Computed values

Formula & Case & Method & Remark & Result \\
\hline
180-degree domain wall lying in (010) in ferroelectric Pca21 HfO$_{2}$ & tetragonal distortion pattern preserved, polar layers offset by half a unit cell, strain perpendicular to the polar axis of -3% along a and 0% along b & LDA on r2SCAN+rVV10 geometries & not checked against measurements & γ$_{DW}$ 362.4 mJ/m²; barrier for rigid one-step wall motion, O staying in its cation tetrahedron 77.0 mJ/m² \\
(101) boundary between two Pca21 ZrO$_{2}$ domains whose polarizations differ by 90° and meet head to tail & a twin that exchanges a and c, by the operation (c,b,a) & r2SCAN+rVV10 & not checked against measurements & γ$_{DW}$ 383.6 mJ/m²; barrier for rigid one-step wall motion, O staying in its cation tetrahedron 141.0 mJ/m²; lattice depinning field of a rigid domain wall at 0 K for the path keeping oxygen in its cation tetrahedron 11 MV/cm; polarisation jump ΔP across the wall, oxygen not leaving its cation tetrahedron 74.6 μC/cm²; wall-normal expansion -3 pm \\